crystal, case, functional, remark, result
the transition state of the gas-phase protolysis WCl5 + HN(CH3)2 → W(N(CH3)2)Cl4 + HCl, doublet path, ωB97X-D3(BJ), -, W-Cl distance (breaking bond) 2.70 Å; W-Cl Mayer bond order (breaking bond) 0.42; H-N distance (breaking bond) 1.56 Å; H-N Mayer bond order (breaking bond) 0.18; W-N distance (forming bond) 2.00 Å; W-N Mayer bond order (forming bond) 0.96
gas-phase protolysis WOCl4 + (CH3)2NNH2 → WO(CH3N(CH3)NH)Cl3 + HCl, -, ωB97X-D3(BJ), -, W-Cl distance (reacting bond in the first reactant) 2.28 Å; W-Cl Mayer bond order (reacting bond in the first reactant) 1.10; Hirshfeld charge on the W in the first reactant 0.69 e; H-N distance (reacting bond in the second reactant) 1.01 Å; H-N Mayer bond order (reacting bond in the second reactant) 0.99
precursor complex for gas-phase conversion of WCl5 and Si(NH2)(OSiH3)3 into W(NH2)Cl4 and SiCl(OSiH3)3, doublet; second reactant: a molecular model of an amino group on oxide; surface modeled: silicon oxynitride, ωB97X-D3(BJ), -, W-Cl distance (bond that the reaction breaks) 2.34 Å; W-Cl Mayer bond order (bond that the reaction breaks) 0.97; Si-N distance (bond that the reaction breaks) 1.78 Å; Si-N Mayer bond order (bond that the reaction breaks) 0.98; W-N distance (bond that the reaction forms) 2.26 Å; W-N Mayer bond order (bond that the reaction forms) 0.49
intermediate in the gas-phase ligand-exchange reaction WO2Cl2 + AlI3 → WO2ClI + AlClI2, "singlet, with both the old and the new bonds", ωB97X-D3(BJ), -, W-Cl distance (bond that the reaction breaks) 2.62 Å; W-Cl Mayer bond order (bond that the reaction breaks) 0.42; Al-I distance (bond that the reaction breaks) 2.61 Å; Al-I Mayer bond order (bond that the reaction breaks) 0.67; W-I distance (bond that the reaction forms) 2.73 Å; W-I Mayer bond order (bond that the reaction forms) 0.71
gaseous WCl2(NH2)⁺, "triplet, cation of: amidodichlorotungsten", ωB97X-D3(BJ), a ground state's spin is unsure, W-Cl distance (center to ligand) 2.194 Å; W-N distance 1.867 Å; Cl-W-Cl angle 115 degrees; Cl-W-N angle 122 degrees
the gas-phase reaction WCl5 + SiH(OSiH3)3 → W(Si(OSiH3)3)Cl4 + HCl, second reactant: a molecular model of a hydride; surface modeled: silica, ωB97X-D3(BJ), -, W-Cl distance (reacting bond in the first reactant) 2.30 Å; W-Cl Mayer bond order (reacting bond in the first reactant) 1.10; Hirshfeld charge on the W in the first reactant 0.51 e; H-Si distance (reacting bond in the second reactant) 1.47 Å; H-Si Mayer bond order (reacting bond in the second reactant) 0.97
gas-phase reaction WCl5 + cyclo[OSiH2OSiH2] → W(OSiH2OSiH2Cl)Cl4, second reactant: a molecular model of a siloxane ring of two Si; surface modeled: silica, ωB97X-D3(BJ), -, W-Cl distance (reacting bond in the first reactant) 2.30 Å; W-Cl Mayer bond order (reacting bond in the first reactant) 1.10; Hirshfeld charge on the W in the first reactant 0.51 e; Si-O distance (reacting bond in the second reactant) 1.68 Å; Si-O Mayer bond order (reacting bond in the second reactant) 1.06; Hirshfeld charge on the Si at the reaction site in the second reactant 0.5 e
gas-phase reaction WCl5 + Si(NH2)4 → W(NHSi(NH2)3)Cl4 + HCl, second reactant: a molecular model of an amino group; surface modeled: silicon nitride, ωB97X-D3(BJ), -, W-Cl distance (reacting bond in the first reactant) 2.30 Å; W-Cl Mayer bond order (reacting bond in the first reactant) 1.10; Hirshfeld charge on the W in the first reactant 0.51 e; H-N distance (reacting bond in the second reactant) 1.01 Å; H-N Mayer bond order (reacting bond in the second reactant) 0.95
reactant-side complex along the gas-phase abstraction path from WOCl4 + SiH3 to WOCl3 + SiH3Cl, doublet, ωB97X-D3(BJ), -, W-Cl distance (bond that the reaction breaks) 2.30 Å; W-Cl Mayer bond order (bond that the reaction breaks) 1.05; Si-Cl distance (bond that the reaction forms) 3.29 Å; Si-Cl Mayer bond order (bond that the reaction forms) 0.04
product complex (PC) for the ligand exchange WO2Cl2(g) + Zn(C2H5)2(g) → WO2(C2H5)Cl(g) + Zn(C2H5)Cl(g), singlet, ωB97X-D3(BJ), -, W-Cl distance (bond that the reaction breaks) 2.70 Å; W-Cl Mayer bond order (bond that the reaction breaks) 0.39; Zn-C distance (bond that the reaction breaks) 4.06 Å; Zn-C Mayer bond order (bond that the reaction breaks) 0.00; W-C distance (bond that the reaction forms) 2.11 Å; W-C Mayer bond order (bond that the reaction forms) 1.03
gaseous WCl2Br2⁻, "quartet, anion of: dibromodichlorotungsten", ωB97X-D3(BJ), -, W-Cl distance (center to ligand) 2.338 Å; W-Br distance (center to ligand) 2.480 Å; Br-W-Br angle 92 degrees; Br-W-Cl angle 119 degrees; Cl-W-Cl angle 91 degrees
the transition state of the gas-phase abstraction WOCl4 + CH3 → WOCl3 + CH3Cl, doublet path, ωB97X-D3(BJ), -, W-Cl distance (breaking bond) 2.28 Å; W-Cl Mayer bond order (breaking bond) 1.07; C-Cl distance (forming bond) 2.58 Å; C-Cl Mayer bond order (forming bond) 0.17
insertion reaction WCl5 + SiH2 → W(SiH2Cl)Cl4 in the gas phase, -, ωB97X-D3(BJ), -, W-Cl distance (reacting bond in the first reactant) 2.30 Å; W-Cl Mayer bond order (reacting bond in the first reactant) 1.10; Hirshfeld charge on the W in the first reactant 0.51 e
gas-phase reaction WCl5 + C6H5OH → W(OC6H5)Cl4 + HCl, "second reactant: a molecular model of a phenolic hydroxyl; surface modeled: an oxidised carbon mask, or a resist", ωB97X-D3(BJ), -, W-Cl distance (reacting bond in the first reactant) 2.30 Å; W-Cl Mayer bond order (reacting bond in the first reactant) 1.10; Hirshfeld charge on the W in the first reactant 0.51 e; H-O distance (reacting bond in the second reactant) 0.96 Å; H-O Mayer bond order (reacting bond in the second reactant) 0.96
the reactant complex of the gas-phase reaction WCl5 + Si(NH2)4 → W(NHSi(NH2)3)Cl4 + HCl, doublet; second reactant: a molecular model of an amino group; surface modeled: silicon nitride, ωB97X-D3(BJ), -, W-Cl distance (bond that the reaction breaks) 2.28 Å; W-Cl Mayer bond order (bond that the reaction breaks) 1.14; H-N distance (bond that the reaction breaks) 1.02 Å; H-N Mayer bond order (bond that the reaction breaks) 0.91; W-N distance (bond that the reaction forms) 2.25 Å; W-N Mayer bond order (bond that the reaction forms) 0.52
gaseous WCl5I, -, PBE0-D3(BJ), -, W-Cl distance (centre to ligand) 2.284 Å; W-I distance (centre to ligand) 2.664 Å; intrinsic atomic orbital charge on the central W 1.25 e; Bader charge on the central W 2.46 e